DFT (r2SCAN) run on amorphous In-Ga-Zn-O (In:Ga:Zn = 1:4:1), O atom (bonded to 2 Ga and 2 Zn; 2.92 Å from the defect) at an O vacancy holding two H (charge +2; as one H on metal and a hydroxyl; the missing O was bonded to 3 Ga and 1 Zn; nearest metals Ga at 1.8 Å, Ga at 2.0 Å, Ga at 2.4 Å, Zn at 2.7 Å and Ga at 3.5 Å) (remark: such values missed their lab check; a learned potential made the glass) finished: C_Q(¹⁷O) = 3.05 MHz, asymmetry parameter of the nuclear quadrupole interaction = 0.82
LAK on r2SCAN geometries run on non-crystalline Ga-Zn oxide of metal composition Ga:Zn = 1:5, O atom (bonded to 1 Ga and 3 Zn; 3.67 Å from the defect) at an O vacancy (charge 0; the missing O was bonded to 1 Ga and 2 Zn; nearest metals Ga at 1.5 Å, Zn at 1.5 Å, Zn at 1.8 Å, Ga at 3.1 Å and Zn at 3.2 Å) (remark: such values missed their lab check; a learned potential made the glass; the sign means little, as η is near 1) finished: C_Q(¹⁷O) = 2.64 MHz
DFT (r2SCAN) run on amorphous InGaZnO4, O atom (of a hydroxyl; neighbours In at 2.10 Å (which has 6 O), In at 2.14 Å (5 O); H at 0.995 Å; 1.0 Å from the defect) at interstitial H (charge +1; as a hydroxyl; nearest metals Zn at 2.6 Å, In at 2.6 Å, Ga at 2.6 Å, In at 2.7 Å and Zn at 2.8 Å) (remark: such values missed their lab check; a learned potential made the glass; includes a lasting rearrangement of the glass) finished: C_Q(¹⁷O) = 6.19 MHz, asymmetry parameter of the nuclear quadrupole interaction = 0.43
LAK on r2SCAN geometries run on amorphous In-Ga oxide (In:Ga = 1:2), O atom (bonded to 3 In and 1 Ga; 2.88 Å from the defect) at an O vacancy (charge +2; the missing O was bonded to 2 Ga; nearest metals Ga at 2.2 Å, Ga at 2.7 Å, Ga at 2.9 Å, In at 3.4 Å and In at 3.5 Å) (remark: such values missed their lab check; a learned potential made the glass) finished: C_Q(¹⁷O) = 2.45 MHz
LAK on r2SCAN geometries run on non-crystalline In-Zn oxide of metal composition In:Zn = 1:2, O atom (bonded to 1 In and 3 Zn at 1.96 to 2.18 Å), quenched structure 4, no defects (remark: such values missed their lab check; a learned potential made the glass) finished: C_Q(¹⁷O) = -2.01 MHz
LAK on r2SCAN geometries run on amorphous In2O3, O atom (bonded to 4 In; 3.74 Å from the defect) at interstitial H (charge +1; as a hydroxyl; nearest metals In at 2.6 Å, In at 2.6 Å, In at 2.6 Å, In at 2.7 Å and In at 2.8 Å) (remark: such values missed their lab check; a learned potential made the glass) finished: C_Q(¹⁷O) = 1.35 MHz
DFT (r2SCAN) run on amorphous In-Ga-Zn oxide (In:Ga:Zn = 2:1:3), O atom (bonded to 3 In and 1 Zn; 3.31 Å from the defect) at an O vacancy (charge 0; the missing O was bonded to 2 In, 1 Ga and 1 Zn; nearest metals In at 2.3 Å, In at 2.4 Å, Zn at 2.5 Å, Ga at 3.0 Å and Zn at 3.2 Å) (remark: such values missed their lab check; a learned potential made the glass) finished: C_Q(¹⁷O) = 2.81 MHz, asymmetry parameter of the nuclear quadrupole interaction = 0.61
r2SCAN with semicore states run on non-crystalline Ga-Zn oxide of metal composition Ga:Zn = 5:1, O atom (bonded to 1 Ga and 2 Zn at 1.82 to 2.01 Å), quenched structure 6, no defects (remark: such values missed their lab check; a learned potential made the glass) finished: C_Q(¹⁷O) = 5.41 MHz
r2SCAN with semicore states run on amorphous In-Ga-Zn oxide (In:Ga:Zn = 1:2:1), O atom (bonded to 2 In, 1 Ga and 1 Zn at 1.92 to 2.27 Å), defect-free, quenched sample 5 (remark: such values missed their lab check; a learned potential made the glass) finished: C_Q(¹⁷O) = -2.68 MHz
HSE06 on r2SCAN geometries run on amorphous In-Ga-Zn-O (In:Ga:Zn = 2:1:1), O atom (bonded to 2 In and 1 Ga; 2.81 Å from the defect) at an O vacancy holding one H (charge -1; as H on metal; the missing O was bonded to 3 In and 1 Zn; nearest metals Zn at 1.7 Å, In at 1.9 Å, In at 2.0 Å, In at 2.4 Å and Ga at 3.7 Å) (remark: such values missed their lab check; a learned potential made the glass; it may ionize in a larger cell; metals trap two of the electrons, and in HSE06 such forms are almost never as stable as charge +1; the sign means little, as η is near 1) finished: C_Q(¹⁷O) = 4.75 MHz
DFT (r2SCAN) run on amorphous Ga-Zn oxide (Ga:Zn = 1:2), O atom (bonded to 1 Ga and 3 Zn; 3.79 Å from the defect) at an O vacancy holding two H (charge 0; as two H on metals; the missing O was bonded to 1 Ga and 3 Zn; nearest metals Zn at 2.0 Å, Ga at 2.2 Å, Zn at 2.3 Å, Zn at 2.3 Å and Ga at 3.3 Å) (remark: such values missed their lab check; a learned potential made the glass) finished: C_Q(¹⁷O) = -2.64 MHz, asymmetry parameter of the nuclear quadrupole interaction = 0.62
HSE06 on r2SCAN geometries run on non-crystalline In-Ga oxide of metal composition In:Ga = 3:1, O atom (bonded to 2 In and 1 Ga; 3.60 Å from the defect) at an O vacancy (charge 0; the missing O was bonded to 3 In; nearest metals In at 1.6 Å, In at 1.8 Å, In at 2.3 Å, Ga at 3.6 Å and In at 3.8 Å) (remark: such values missed their lab check; a learned potential made the glass) finished: C_Q(¹⁷O) = 4.44 MHz